Compound; System; Theory; Remark; Result
Si dangling bond with one O and two C back-bonds close to the interface between a SiO2 overlayer and 3C-SiC(001); 0.8 Å into the 3C-SiC from interface 1, total charge 0, reaction: Si• + HF → Si-F + H; HSE06 + transition-state theory with a kT/h prefactor; "one path at one site in one model; the released atom ends up bonded, not free; not checked against measurements"; "log₁₀ of the forward reaction rate (s⁻¹) including zero-point energy at 125 °C -5.9; log₁₀ of the forward reaction rate (s⁻¹) including zero-point energy at 400 °C 2.0"
O vacancy near the SiO2/Si0.5Ge0.5(001) interface, Si0.5Ge0.5 coherently strained to Si; 5.7 Å into the amorphous SiO2 from interface 1, total charge +1, reaction: Si-H-Si → Si-Si + H on a nearby anion; HSE06 + transition-state theory with a kT/h prefactor; "one path at one site in one model; not checked against measurements"; "log₁₀ of the forward reaction rate (s⁻¹) including zero-point energy at 125 °C -17.5; log₁₀ of the forward reaction rate (s⁻¹) including zero-point energy at 400 °C -4.8"
a regular Si-O bond near the interface of SiO2 on Si0.75Ge0.25(001) strained to Si; 0.8 Å into the amorphous SiO2 from interface 1, total charge 0, reaction: Si-O + HF → Si-F + H-O; r2SCAN + transition-state theory with a kT/h prefactor; "one path at one site in one model; not checked against measurements"; "log₁₀ of the forward reaction rate (s⁻¹) including zero-point energy at 125 °C -7.9; log₁₀ of the forward reaction rate (s⁻¹) including zero-point energy at 400 °C 0.8; common logarithm of the zero-point-corrected back-reaction rate in s⁻¹ at 125 °C 9.1; common logarithm of the zero-point-corrected back-reaction rate in s⁻¹ at 400 °C 10.9"
an O vacancy near the interface of SiO2 on Si(001); 0.0 Å into the Si from interface 1, total charge 0, reaction: among the atoms of Si-Si + HCl, a step that breaks Si-Si and Cl-H and forms Si-H, Si-H and Si-Cl; RPBE + transition-state theory with a kT/h prefactor; "one path at one site in one model; a more direct path may be much lower; not checked against measurements"; "log₁₀ of the forward reaction rate (s⁻¹) including zero-point energy at 125 °C -0.7; log₁₀ of the forward reaction rate (s⁻¹) including zero-point energy at 400 °C 5.1; common logarithm of the zero-point-corrected back-reaction rate in s⁻¹ at 125 °C 6.3; common logarithm of the zero-point-corrected back-reaction rate in s⁻¹ at 400 °C 9.3"